{"compound": "Li₂O", "space_group": "Pnma", "system": "(001) plane strained biaxially by +2.4%, remaining dimensions unchanged", "method": "PET-OMAD-S (machine-learned potential)", "E_strained − E_unstrained [meV per atom]": 5.153, "mean biaxial stress (tension positive) [GPa]": 4.317}
{"compound": "InSnF₅", "space_group": "Immm", "system": "biaxially strained by -0.75% in the (001) plane", "method": "SevenNet-0 (machine-learned potential)", "E_strained − E_unstrained [meV per atom]": 0.920, "mean biaxial stress (tension positive) [GPa]": -0.952}
{"compound": "chalcopyrite CuGaSe2", "space_group": "I-42d", "system": "-0.5% biaxial strain in the (100) plane", "method": "DFT (PBEsol)", "E_strained − E_unstrained [meV per atom]": 0.289, "mean biaxial stress (tension positive) [GPa]": -0.432}
{"compound": "Ca₄AsSeSCl", "space_group": "I4̄m2", "system": "uniaxial strain ε = +1% along [100]", "method": "DFT-LDA", "E_strained − E_unstrained [meV per atom]": 0.900, "uniaxial tensile stress (negative in compression) [GPa]": 1.189}
{"compound": "MgAl₂O₄ spinel", "system": "uniaxial strain ε = -1.2% along [111]", "method": "DFT (PBEsol)", "E_strained − E_unstrained [meV per atom]": 1.470, "uniaxial tensile stress (negative in compression) [GPa]": -4.122}
{"compound": "Rb₂Ca₂SbBi", "space_group": "P4mm", "system": "uniaxial strain ε = -1.5% along [100]", "method": "r²SCAN+D4", "E_strained − E_unstrained [meV per atom]": 0.990, "uniaxial tensile stress (negative in compression) [GPa]": -0.507}
{"compound": "GeSi₂", "space_group": "I4̄m2", "system": "uniaxial strain ε = +2.4% along [001]", "method": "PET-OMAD-S (machine-learned potential)", "E_strained − E_unstrained [meV per atom]": 3.466, "uniaxial tensile stress (negative in compression) [GPa]": 2.296}
{"compound": "Ga₂PN", "space_group": "P4/mmm", "system": "biaxially strained by -1.2% in the (001) plane", "method": "PET-OMAD-S (machine-learned potential)", "E_strained − E_unstrained [meV per atom]": 3.339, "mean biaxial stress (tension positive) [GPa]": -3.477}
{"compound": "In₄Sb₃P", "space_group": "Cm", "system": "uniaxial strain ε = +1% along [001]", "method": "r2SCAN meta-GGA", "E_strained − E_unstrained [meV per atom]": 0.590, "uniaxial tensile stress (negative in compression) [GPa]": 0.616}
{"compound": "In4N2PSb", "space_group": "P3m1", "system": "-3% biaxial strain in the (0001) plane, other dimensions held", "method": "HSE06 hybrid DFT", "remark": "doubtful", "E_strained − E_unstrained [meV per atom]": 22.12}
{"compound": "Pd", "system": "(110) plane strained biaxially by +1.6%, remaining dimensions unchanged", "method": "GFN1-xTB (tight binding)", "E_strained − E_unstrained [meV per atom]": 8.217, "mean biaxial stress (tension positive) [GPa]": 4.548}
{"compound": "β-GaS", "space_group": "P63/mmc", "system": "+1.2% shear strain between [1-100] and [0001]", "method": "r²SCAN+D3(BJ)", "E_strained − E_unstrained [meV per atom]": 0.093, "shear component of the stress tensor [GPa]": 0.114}
{"compound": "SnGeSi4", "space_group": "I-4m2", "system": "-2.25% biaxial strain in the (001) plane", "method": "DFT (PBEsol)", "E_strained − E_unstrained [meV per atom]": 10.47, "mean biaxial stress (tension positive) [GPa]": -3.344}
{"compound": "AgAlS₂", "space_group": "P3m1", "system": "biaxially strained by +0.5% in the (101̄0) plane", "method": "r²SCAN+D3(BJ)", "E_strained − E_unstrained [meV per atom]": 0.512, "mean biaxial stress (tension positive) [GPa]": 0.910}
{"compound": "CaO", "system": "biaxially strained by -1% in the (111) plane", "method": "PET-OMAD-S (machine-learned potential)", "E_strained − E_unstrained [meV per atom]": 2.023, "mean biaxial stress (tension positive) [GPa]": -2.402}
{"compound": "palmierite-type Ba₃P₂O₈", "system": "+6.75% shear, axes [11̄00] and [112̄0]", "method": "AM05", "E_strained − E_unstrained [meV per atom]": 6.191, "shear component of the stress tensor [GPa]": 2.023}
{"compound": "Lu₃CuO₆", "space_group": "P1̄", "system": "uniaxial strain ε = +2% along [100]", "method": "MACE-MPA-0 (machine-learned potential)", "E_strained − E_unstrained [meV per atom]": 2.405, "uniaxial tensile stress (negative in compression) [GPa]": 3.058}
{"compound": "Ca₅Se₄Te", "space_group": "I4/m", "system": "biaxially strained by -1% in the (001) plane", "method": "WC", "E_strained − E_unstrained [meV per atom]": 2.212, "mean biaxial stress (tension positive) [GPa]": -1.323}
{"compound": "RbSc₂Cl₇", "space_group": "Cmmm", "system": "biaxially strained by +1.5% in the (001) plane", "method": "DFT (PBEsol)", "E_strained − E_unstrained [meV per atom]": 3.466, "mean biaxial stress (tension positive) [GPa]": 1.393}
{"compound": "Sc₂S₃", "space_group": "C2/m", "system": "uniaxial strain ε = -1.5% along [010]", "method": "PET-OMat-S (machine-learned potential)", "E_strained − E_unstrained [meV per atom]": 1.579, "uniaxial tensile stress (negative in compression) [GPa]": -1.603}
{"compound": "CdHgZn₂S₄", "space_group": "R3m", "system": "uniaxial strain ε = -4.5% along [112̄0]", "method": "MACE-MPA-0 (machine-learned potential)", "E_strained − E_unstrained [meV per atom]": 8.927, "uniaxial tensile stress (negative in compression) [GPa]": -2.759}
{"compound": "KInC₂O₆", "space_group": "R3̄", "system": "biaxially strained by +0.8% in the (0001) plane", "method": "r2SCAN meta-GGA", "E_strained − E_unstrained [meV per atom]": 0.594, "mean biaxial stress (tension positive) [GPa]": 0.916}
{"compound": "Si", "space_group": "Ia-3", "system": "+0.5% biaxial strain in the (111) plane", "method": "GFN1-xTB (tight binding)", "E_strained − E_unstrained [meV per atom]": 0.411, "mean biaxial stress (tension positive) [GPa]": 0.652}
{"compound": "CaCdZn2S4", "space_group": "Amm2", "system": "-0.75% uniaxial strain along [100]", "method": "PET-MAD-S 1.6 (machine-learned potential)", "E_strained − E_unstrained [meV per atom]": 0.255, "uniaxial tensile stress (negative in compression) [GPa]": -0.467}
{"compound": "MoSeTe", "space_group": "R3m", "system": "-3% biaxial strain in the (0001) plane", "method": "vdW-DF-cx", "E_strained − E_unstrained [meV per atom]": 24.73, "mean biaxial stress (tension positive) [GPa]": -6.171}
{"compound": "NbP2", "space_group": "C2/m", "system": "+1.2% uniaxial strain along [010]", "method": "optB88-vdW", "E_strained − E_unstrained [meV per atom]": 1.542, "uniaxial tensile stress (negative in compression) [GPa]": 2.459}
{"compound": "Ga₂CS", "space_group": "I4̄2d", "system": "biaxially strained by -2.4% in the (100) plane", "method": "DFT (PBEsol)", "E_strained − E_unstrained [meV per atom]": 10.72, "mean biaxial stress (tension positive) [GPa]": -4.712}
{"compound": "ZnHfO3", "space_group": "R3c", "system": "+1.5% uniaxial strain along [1-100]", "method": "CHGNet 0.3.0 (machine-learned potential)", "E_strained − E_unstrained [meV per atom]": 1.511, "uniaxial tensile stress (negative in compression) [GPa]": 2.770}
{"compound": "PtS", "space_group": "P42/m", "system": "-4.5% uniaxial strain along [110]", "method": "DFT (PBEsol)", "E_strained − E_unstrained [meV per atom]": 15.42, "uniaxial tensile stress (negative in compression) [GPa]": -6.355}
{"compound": "GaO", "space_group": "Imm2", "system": "uniaxial strain ε = -1% along [010]", "method": "MACE-MPA-0 (machine-learned potential)", "E_strained − E_unstrained [meV per atom]": 0.480, "uniaxial tensile stress (negative in compression) [GPa]": -0.966}
{"compound": "RaAuSeF", "space_group": "P4/nmm", "system": "-1.5% biaxial strain in the (110) plane, other dimensions held", "method": "DFT (PBEsol)", "E_strained − E_unstrained [meV per atom]": 3.987, "mean biaxial stress (tension positive) [GPa]": -1.976}
{"compound": "foordite (SnNb₂O₆)", "system": "uniaxial strain ε = -2.4% along [100]", "method": "DFT (PBEsol)", "E_strained − E_unstrained [meV per atom]": 3.063, "uniaxial tensile stress (negative in compression) [GPa]": -3.128}